## half-Heusler LiZnAs(110) surface, 16.6 Å thick film
PBEsol results
ionization potential: 3.96 eV

## As5 Sc1 Y4(100) surface (space group I4/m), 9.0 Å thick film
BLYP results
ionization potential: 3.77 eV

## Cs1 K1 O1(001) surface (space group C2/m), 6.8 Å thick film
LDA results
ionization potential: 2.02 eV

## hexagonal BN, sheet, 3 layers thick
HSEsol results
ionization potential: 6.68 eV

## Se3 Te2 Zn5(11-20) surface (space group R3m), 4.1 Å thick film
HSE06 results
ionization potential: 6.20 eV

## Ni2Ge3O8 (space group C2/m), (100) surface, 14.1 Å film
PBEsol results
ionization potential: 5.30 eV

## Rb2LiRhH6 (space group P-3m1), (11-20) surface, 11.8 Å film
HISS results
ionization potential: 5.64 eV

## Se4 Te1 Zr1 (space group P2/m), sheet, 2 layers thick
HSE06+D3 results
ionization potential: 5.92 eV